DFT results

Ca4Zr3PbO12 (Im-3m) by MACE-MPA-0 (machine-learned potential) -> bulk modulus 151 GPa
LaYCo2Ge2Si4 (Amm2) by GGA-PBEsol -> bulk modulus 123 GPa
AgHg2GaTe4 (I-42m) by SG4 -> bulk modulus 45 GPa
Sc2ZrTiCu8 (I4/mmm) by PET-OMat-S (machine-learned potential) -> bulk modulus 114 GPa
Fr2NbSeCl5 (I4mm) by GGA-PBEsol -> bulk modulus 11 GPa
Sr2OsGa (R3m) by GGA-PBEsol -> bulk modulus 28 GPa
InAlO3 (R3c) by r²SCAN -> bulk modulus 190 GPa
TaRhNi4 (F-43m) by GGA-PBEsol -> bulk modulus 263 GPa